Computed values

compound & symmetry & system & theory & remark & result \\
\hline
amorphous HfO$_{2}$ with 6.7 OH per 100 Å² of surface & - & reaction O-H* + HfCp(OMe)3 → O-Hf(C5H5)(OMe)2* + MeOH (HfCp(OMe)3 = (cyclopentadienyl)trimethoxohafnium) at a full inhibitor layer of bis(dimethylamino)dimethylsilane (bound by SiMe2(NMe2)2 + H* → SiC4H12N* + C2H7N; 1.7 per nm²), less one molecule per cell,, 1.19 nm² cell, gas at 10 Pa & transition-state theory on HSE06-D3(BJ)//r2SCAN+rVV10 & not checked against measurements; one patch of a glass that a learned potential made; with estimated vibrations & log10 of the net rate per site in s⁻¹, ignoring competing reactions (150 °C) 4.1; log10 of the net rate per site in s⁻¹, ignoring competing reactions (250 °C) 4.1; log10 of the net rate per site in s⁻¹, ignoring competing reactions (350 °C) 4.0 \\
Mo((CH3)3CN)2(N(CH3)2) adsorbed on Mo(110) & - & - & optB88-vdW//rev-vdW-DF2 & the same calculation in rev-vdW-DF2 missed its lab check & formation energy (against Mo(s), CH4(g), NH3(g) and H2(g)) 3.99 eV \\
indium gallium zinc oxide & P2/m, #10 & defect pair of Si at the Ga position and a Zn vacancy, Ga and Zn ordered in rows, charge 0, spin 1/2, about C1 symmetry, nucleus: O with 2 Ga at 1.87 to 2.18 Å and 2 Zn at 2.01 to 2.03 Å, 2.54 Å from the atom with the most spin & HSE06 & this charge is never the stable one & net p spin on the atom (in its PAW sphere) 0.067 electrons \\
a free-standing (101) film of 5 cation layers cut from tetragonal (P42/nmc) ZrO2 & - & indexed on a 3.6 × 3.6 × 5.2 Å cell, with 2 H2O taken up on each face per 45 Å² cell & r2SCAN+rVV10 & not checked against measurements & change from the bulk in the spacing between cation layers 1 and 2 (counted from the surface, mean of both faces) 2.7 %; change from the bulk in the spacing between cation layers 2 and 3 (counted from the surface, mean of both faces) 0.9 % \\
non-crystalline SiO$_{2}$ with free OH at an areal density of 1.4 nm⁻² & - & etch step (*O)3SiF + HCl(g) → (*O)2SiClF + *OH (HCl breaking the Si-O back bond), at the Si that starts bonded to F at 1.58, O at 1.63, O at 1.63 and O at 1.65 Å, whose 1.65 Å bond breaks, 1.45 nm² cell & RPBE//r2SCAN+rVV10 & not checked against measurements; one patch of a glass that a learned potential made; one site of one small amorphous model; other bonds change too; the surface is metastable, as it has a lower form & reaction energy (from the separated reactants to the product) -0.89 eV \\
amorphous indium-gallium oxide (2:1 In:Ga) & - & O vacancy (charge +1; the missing O was bonded to 4 In; nearest metals In at 2.1 Å, In at 2.2 Å, In at 2.3 Å, In at 2.7 Å and Ga at 3.6 Å) & HSE06 on r2SCAN geometries & not checked against measurements; a learned potential made the glass; this form is never the stable one in HSE06 & standard deviation of the whole ESR pattern from In, Ga and H hyperfine splittings 243.1 mT; standard deviation of the whole ESR pattern from In, Ga and H hyperfine splittings (without the nucleus that adds most) 121.7 mT; participation ratio of the spin (as a share of a cell of about 180 atoms) 0.050 \\
the reaction CH3CCH* → CH2CCH* + H* on Si-terminated CoSi2(111) & - & - & optB88-vdW//rev-vdW-DF2 & the same calculation in rev-vdW-DF2 missed its lab check & activation barrier from the adsorbed reactant 1.47 eV; energy of the transition state relative to the gas-phase reactant -0.81 eV \\
hydroxyl-terminated α-Al$_{2}$O$_{3}$(0001) at a bridging OH coverage of 15.3 nm⁻² & - & Hf atom (bonded to 4 O, and to O of the surface) of intact adsorbed Hf(OiPr)4, coverage 0.73 per nm² & r2SCAN+rVV10 & - & shortest bond length Hf-O 1.93 Å; longest bond length Hf-O 2.01 Å; bond length Hf-O (to the surface) 2.29 Å; height above the adsorbate-free surface's top heavy atom 2.5 Å \\
SiH$_{4}$/Rh(111), clean surface & - & coverage 1.01 per nm², reacted: split into SiH (on Rh) and 3 × H (on Rh), 3 Si-H bonds opened & vdW-DF2 & - & shortest bond from adsorbate Si to surface Rh 2.33 Å \\
a-InGaZnO (In:Ga:Zn = 2:3:1) & - & O atom (neighbours Ga at 1.84 Å (which has 3 O), In at 2.09 Å (5 O), In at 2.15 Å (6 O); 3.53 Å from the defect) at an O vacancy holding one H (charge 0; as H on metal; the missing O was bonded to 1 In and 2 Ga; nearest metals Ga at 1.9 Å, In at 1.9 Å, Ga at 2.1 Å, Ga at 3.1 Å and Ga at 3.6 Å) & HSE06 on r2SCAN geometries & a learned potential made the glass; this form is never the stable one in HSE06 & net s spin on the atom (in its PAW sphere) 0.005 electrons; net p spin on the atom (in its PAW sphere) 0.056 electrons \\
amorphous In$_{2}$O$_{3}$ (a-In$_{2}$O$_{3}$) & - & mean spectrum of 8 random O atoms, defect-free, quenched sample 4, 1 eV broadening, energy scale calibrated to ZnO's measured peak & r2SCAN with a full core hole & not checked against measurements; a learned potential made the glass & peak cross-section of the O K-edge absorption (1st of 2 peaks) 1.07 Mb; peak cross-section of the O K-edge absorption (2nd of 2 peaks) 0.81 Mb \\
electron-impact dissociative attachment of Ta(SiCl$_{3}$)Cl$_{4}$ gas forming Ta(SiCl$_{3}$)Cl$_{3}$ and Cl⁻ & - & - & PBE0-D3(BJ)//ωB97X-D3(BJ) & not checked against measurements & thermochemical threshold energy at 0 K 0.24 eV \\